Computed values

Formula; Space group; System; Theory; Remark; net μ_spin per cell [μ_B]; Maximum local spin moment [μ_B]
In6GaPAs6; Imm2; substitutional Mg impurity at the In site (site 4 of 6), 1 in 12; r2SCAN+D3(BJ); doubtful; 0.340; 0.042
CuBS2; I-42d; Sn substituting for B, 1 in 8; AM05; doubtful; 0.077; 0.016
HfSeH2; R-3m; neutral Hf vacancy defect, 32-atom cell; r2SCAN+D3(BJ); doubtful: the moment doesn't fit the electron count, so bands are partly filled on this k-mesh; 0.875; 0.462
AlVO4; P2/c; substitutional Ge impurity at the Al site, 1 in 4; PBEsol+U; -; 1; 0.996
Mg3Zn4S2Se5; R3m; neutral Zn vacancy defect (site 3 of 4), 42-atom cell; GGA-PBEsol; doubtful: the moment doesn't fit the electron count, so bands are partly filled on this k-mesh; 1; 0.169
Ni2VPO7; Cm; neutral O vacancy defect (site 3 of 5), 33-atom cell; GGA-PBEsol; -; 12; 1.556
MgHgS2; R-3m; substitutional Sb impurity at the S site, 1 in 14; r²SCAN; -; 0.999; 0.309
3R graphite (C); -; substitutional Li, 1 in 64; HSE; doubtful: the cell's symmetry or starting geometry may have kept it from a lower structure; 3; 0.474